Computed values

## NbAl₃ (niobium trialuminide) (space group I4/mmm), K substitutional on Nb (K_Nb), element-rich limits at μi = μi(pure element) or where a vacancy formation energy reaches zero, other compounds neglected
optB86b-vdW on r2SCAN geometries results
remark: not checked against measurements
dissolution energy of K from bulk K (Nb-rich): 5.00 eV
dissolution energy of K from bulk K (Al-rich): 3.32 eV

## NbSi₂ (niobium disilicide) (space group P6₂22), Ni substitutional on Si (Ni_Si)
PBEsol on r2SCAN geometries results
remark: not checked against measurements
Ni impurity formation energy, referenced to bulk Ni and bulk Si: 1.08 eV

## V₂AlC (vanadium aluminum carbide) (space group P6₃/mmc), Ir interstitial (Irᵢ)
RPBE on r2SCAN geometries results
remark: not checked against measurements
Ir defect formation energy (reference: elemental bulk Ir): 2.17 eV

## single interstitial Li atom in a-W₂C, geometry-optimized from the largest cavities, site average
DFT (r2SCAN) results
remark: not checked against measurements; a learned potential made the glass; the glass settled further at some sites
formation energy in the Li-rich limit (bulk Li reference): -0.09 eV

## NbB₂ (niobium diboride) (space group P6/mmm), Rh substitutional on B (Rh_B)
RPBE on r2SCAN geometries results
remark: not checked against measurements
Rh impurity formation energy, referenced to bulk Rh and bulk B: 1.69 eV

## TiN (titanium nitride) (space group Fm3̄m), C bound to the Ti vacancy, C coordinated to 1 N, host N displaced off-site, vacancy formation energy included, C referenced to diamond and removed Ti to elemental Ti
r2SCAN+rVV10 on rescaled r2SCAN geometries results
remark: not checked against measurements
dissolution energy neglecting zero-point vibrations: 7.67 eV

## TaC (space group Fm-3m), Br trapped at a vacancy of Ta, Br next to 5 Ta and 9 C, host C displaced off the lattice sites, including the vacancy's formation, Br taken from Br2 gas, removed Ta referred to the pure element
r2SCAN+rVV10 on rescaled r2SCAN geometries results
remark: not checked against measurements
dissolution energy neglecting zero-point vibrations: 8.86 eV
impurity solution energy after r2SCAN zero-point correction: 8.89 eV

## ZrC (zirconium carbide) (space group Fm3̄m), Rh interstitial (Rhᵢ)
RPBE on r2SCAN geometries results
remark: not checked against measurements; it pushes an atom of C off its site
Rh defect formation energy (reference: elemental bulk Rh): 6.08 eV

## AlTa₂C (space group P6₃/mmc), F bound to the Ta vacancy, 3 Al and 1 Ta around the F atom, energy to form the vacancy counted, F₂ gas as the F source, removed Ta placed in a pure Ta reservoir
RPBE on rescaled r2SCAN geometries results
remark: not checked against measurements
dissolution energy neglecting zero-point vibrations: 0.43 eV
impurity solution energy after r2SCAN zero-point correction: 0.44 eV

## AlTi₂N (space group P6₃/mmc), B bound to the Al vacancy, B uptake from B₂H₆ with H₂ evolution, at a site bordered by 6 Al and 6 Ti, counting the cost of creating the vacancy by moving one Al to its elemental phase
DFT (r2SCAN) results
remark: not checked against measurements
dissolution energy neglecting zero-point vibrations: 2.44 eV
zero-point-corrected energy of solution ΔE_sol: 2.03 eV

## MoSi2 (space group I4/mmm), Nb on Si's site
optB86b-vdW on r2SCAN geometries results
remark: not checked against measurements; may not be converged with the cell's size
Nb impurity formation energy, referenced to bulk Nb and bulk Si: 2.38 eV

## Ni₃Si (trinickel silicide) (space group Pm3̄m), In substitutional on Ni (In_Ni), element-rich limits at μi = μi(pure element) or where a vacancy formation energy reaches zero, other compounds neglected
PBEsol on r2SCAN geometries results
remark: not checked against measurements
dissolution energy of In from bulk In (Ni-rich): 1.92 eV
dissolution energy of In from bulk In (Si-rich): 1.21 eV